Calculated properties

Calculations on MgScIrSn [F-43m] with MS0 yield a mean electron effective mass of 0.27 electron masses.